{"formula": "LaYNiCu", "sg": "No. 38", "xc": "r2SCAN+rVV10", "DOS within ~0.4 eV of EF [states/eV per atom]": 0.785}
{"formula": "Hf7ZrFe2Ni2As4", "sg": "Cm", "xc": "DFT (r2SCAN)", "DOS within ~0.4 eV of EF [states/eV per atom]": 0.634, "alloy formation enthalpy from the Pm parent compounds Zr4FeNiAs2 and Hf4FeNiAs2 [meV atom⁻¹]": 4.397}
{"formula": "La8SiSb5", "sg": "I-4", "case": "neutral N interstitial, 28-atom cell", "xc": "MGGAC", "DOS within ~0.4 eV of EF [states/eV per atom]": 0.770}
{"formula": "B11 TiAu", "sg": "No. 129", "case": "In_Ti, 1 in 16", "xc": "hybrid DFT (HSE06)", "DOS within ~0.4 eV of EF [states/eV per atom]": 0.417}